Computed values

Within optB88-vdW//r²SCAN+rVV10, the reaction [C6H4N3]* + HfCp(NMe2)3 → NMe2* + [C6H4N3]Hf(C5H5)(NMe2)2* (HfCp(NMe2)3 = (cyclopentadienyl)tris(dimethylamido)hafnium) at a full inhibitor layer of benzotriazole (bound by benzotriazole + OH* → C6H4N3* + H2O; 4.2 per nm²) on amorphous HfO2 with 6.7 OH/nm² (1.19 nm² periodic slab model) (remark: not checked against measurements; a higher saddle may lie on the way; from a constrained structure, not a true saddle; one patch of a glass that a learned potential made) is found to have a ΔETS (vs. separated reactants) of 1.64 eV and an activation barrier relative to the adsorbed state of 2.83 eV.

The reaction [C2H5S]* + Ru(EtCp)2 → EtCp* + [C2H5S]Ru(EtCp) (Ru(EtCp)2 = bis(ethylcyclopentadienyl)ruthenium) at a full inhibitor layer of diethyl sulfide (bound by Et2S → C2H5S* + C2H5*; 2.2 per nm²) on bare TiN(100) (1.78 nm² cell) was studied in r²SCAN+rVV10 (remark: an unconfirmed saddle), where its length of the reacting Ru–S bond in the transition-state structure equals 2.74 Å, its length of the reacting C–Ti bond in the transition-state structure equals 2.32 Å, its reacting Ru-C distance at the transition state, shortest of 5 equals 2.15 Å and its longest of the 5 reacting Ru–C distances at the transition state equals 2.83 Å.

The reaction MoCl5 → MoCl4* + Cl* at a full inhibitor layer of 3-hexyne (bound by hexyne + H* → C6H11*; 2.8 per nm²) on wurtzite CoO(0001) with 5.7 bridging OH per nm² (a model of cobalt's native oxide) (1.40 nm² cell, gas at 10 Pa) was studied in transition-state theory on rev-vdW-DF2//r²SCAN+rVV10 (remark: not checked against measurements; from a constrained structure, not a true saddle; its electronic state is in doubt; the adsorbed precursor is ionized, so this holds only at about one per cell; this method nearly closes the oxide's gap; with estimated vibrations), where its activation energy for reaction out of the adsorbed state from the Arrhenius equation at 400 °C equals 1.55 eV, its log k (base 10, k in s⁻¹) for the surface reaction from the adsorbed state at 400 °C equals 0.5 and its base-10 logarithm of the per-site forward rate in s⁻¹ at 400 °C, assuming no reverse reaction equals -5.3.

The reaction Mo(cht)(CO)3 → C10H7MoO3* + H* (by C-H scission; Mo(cht)(CO)3 = tricarbonyl(cycloheptatriene)molybdenum) on amorphous WO3 with 4.1 OH per nm² (a model of tungsten's native oxide) (1.46 nm² cell) was studied in r²SCAN+rVV10 (remark: not checked against measurements; one patch of a glass that a learned potential made), where its ΔE_rxn (separated reactants → adsorbed products) equals 0.32 eV.

Within transition-state theory on r²SCAN+rVV10, tetrakis(dimethylamido)hafnium adsorbed on a full inhibitor layer of butyltrihydroxysilane (bound by Si(nBu)(OH)3 → SiC4H11O3* + ½ H2; 5.4 per nm²), less one molecule per cell, on bare (111) face of copper (1.48 nm² periodic slab model) (remark: not checked against measurements; the reference layer relaxed to a lower form; with estimated vibrations) is found to have a log10(k_des/s⁻¹) for molecular desorption at 150 °C of 12.8.

Within HSE06-D3(BJ)//r²SCAN+rVV10, the reaction O-H* + AlH3(NMe3) → O-AlH2(NMe3)* + H2 (AlH3(NMe3) = trihydrido(trimethylamine)aluminium) on amorphous SiO2 with 4.1 OH/nm² (1.45 nm² periodic slab model) (remark: not checked against measurements; one patch of a glass that a learned potential made; the slab has a lower form) is found to have a ΔE_rxn (separated reactants → adsorbed products) of -2.33 eV, a ΔE_rxn (separated reactants → separated products) of -2.25 eV and a byproduct desorption energy, E_des of 0.09 eV.

The reaction [C4H9S]* + MoF6 → F* + [C4H9S]MoF5* at a full inhibitor layer of butanethiol (bound by BuSH → C4H9S* + ½ H2; 6.1 per nm²) on bare (110) face of tungsten (1.48 nm² supercell, gas pressure 10 Pa) was studied in transition-state theory on r²SCAN+rVV10 (remark: not checked against measurements; each molecule is taken to wait as the bound ion; from a constrained structure, not a true saddle; the adsorbed precursor is ionized, so this holds only at about one per cell; the top may be a constrained point on the way into the layer; with estimated vibrations), where its log₁₀ of the Arrhenius prefactor for the surface reaction starting from the adsorbed state, in s⁻¹, at 400 °C equals 12.2 and its log k (base 10, k in s⁻¹) for the surface reaction from the adsorbed state at 400 °C equals -3.6.

Within transition-state theory on optB88-vdW//r²SCAN+rVV10, the reaction Ru(tmm)(CO)3 → Ru(tmm)(CO)2* + CO* (Ru(tmm)(CO)3 = tricarbonyl(trimethylenemethane)ruthenium) at a full inhibitor layer of 1-hexene (bound by BuCHCH2 → C6H11* + ½ H2; 4.4 per nm²) on bare (0001) face of ruthenium (1.57 nm² supercell, gas pressure 10 Pa) (remark: not checked against measurements; an unconfirmed saddle; the inhibitors move aside, over an unknown barrier; the top may be a constrained point on the way into the layer; with estimated vibrations) is found to have an activation energy for reaction out of the adsorbed state from the Arrhenius equation at 250 °C of 0.90 eV, a log k (base 10, k in s⁻¹) for the surface reaction from the adsorbed state at 250 °C of 3.8, a log10 of the reverse rate constant in s⁻¹ at 250 °C of 10.4 and a base-10 logarithm of the per-site forward rate in s⁻¹ at 250 °C, assuming no reverse reaction of -3.6.

The reaction O-H* + MoO2Cl2 → O-MoO2Cl* + HCl at a full inhibitor layer of (dimethylamino)dimethyl(3,3,3-trifluoropropyl)silane (bound by SiMe2(C2H4CF3)(NMe2) + H* → SiC5H10F3* + C2H7N; 1.8 per nm²), less one molecule per cell, on amorphous Al2O3 with 7.2 OH per nm² (1.11 nm² cell, gas at 10 Pa) was studied in transition-state theory on optB88-vdW//r²SCAN+rVV10 (remark: not checked against measurements; one patch of a glass that a learned potential made; the slab has a lower form; with estimated vibrations), where its base-10 logarithm of the per-site net rate in s⁻¹ at 250 °C, assuming no competing reactions equals 4.2, its base-10 logarithm of the per-site net rate in s⁻¹ at 400 °C, assuming no competing reactions equals 4.1 and its base-10 logarithm of the per-site net rate in s⁻¹ at 550 °C, assuming no competing reactions equals 3.7.

The reaction [C6H6N]* + HfCl4 → Cl* + [C6H6N]HfCl3* at a full inhibitor layer of aniline (bound by aniline → C6H6N* + ½ H2; 3.9 per nm²), less one molecule per cell, on 0.50 ML O/Mo(110) in the (2×1) phase (3-fold hollow sites) (1.82 nm² periodic slab model) was studied in rev-vdW-DF2//r²SCAN+rVV10 (remark: not checked against measurements), where its ΔE_rxn (separated reactants → adsorbed products) equals -0.28 eV and its ΔE_rxn (separated reactants → separated products) equals 1.70 eV.

The reaction MoO2(acac)* + H2 → MoHO(OH)(acac)* on amorphous MoO3 with 4.1 OH per nm² (a model of molybdenum's native oxide), carrying the product of O-H* + MoO2(acac)2 → O-MoO2(acac)* + Hacac (1.46 nm² supercell, gas pressure 10 Pa) was studied in transition-state theory on r²SCAN+rVV10 (remark: not checked against measurements; a structure isn't fully relaxed; one patch of a glass that a learned potential made; the precursor's own reaction is doubtful; with estimated vibrations), where its log₁₀ of the Arrhenius prefactor for the surface reaction starting from the adsorbed state, in s⁻¹, at 250 °C equals 11.3 and its log k (base 10, k in s⁻¹) for the surface reaction from the adsorbed state at 250 °C equals -6.1.

The reaction N-H* + Hf(NMe2)4 → N-Hf(NMe2)3* + HNMe2 (Hf(NMe2)4 = tetrakis(dimethylamido)hafnium) at a full inhibitor layer of (3-aminopropyl)triethoxysilane (bound by APTES → SiC9H22NO3* + H*; 1.7 per nm²) on amorphous Si3N4, surface groups: 4.3 NH2/nm² + 4.3 NH/nm² (1.16 nm² periodic slab model) was studied in HSE06-D3(BJ)//r²SCAN+rVV10 (remark: not checked against measurements; its edge-sharing tetrahedra may be unusually reactive; one patch of a glass that a learned potential made; the reference layer relaxed to a lower form; the slab has a lower form), where its ΔE_rxn (separated reactants → adsorbed products) equals -1.30 eV.